[rev-vdW-DF2] subsurface interstitial N under the Si-terminated hexagonal MoSi2(10-11) surface, 1.4 N atoms/nm², most stable site up to 2.15 Å deep: vibrational wavenumber of N in the frozen host (lowest of its three modes) = 379 cm⁻¹, N vib. freq. (fixed host, 2nd highest of 3 modes) = 449 cm⁻¹, frequency ν of the stiffest of the three localized N modes with the host held fixed = 608 cm⁻¹
[rev-vdW-DF2] atomic nitrogen adsorbed on the aluminum-terminated (100) surface of RuAl, weakest-bound N at 9.8 atoms/nm² (7/cell), most stable site, others still adsorbed: vibrational wavenumber of N in the frozen host (lowest of its three modes) = 360 cm⁻¹, N vib. freq. (fixed host, 2nd highest of 3 modes) = 382 cm⁻¹, frequency ν of the stiffest of the three localized N modes with the host held fixed = 927 cm⁻¹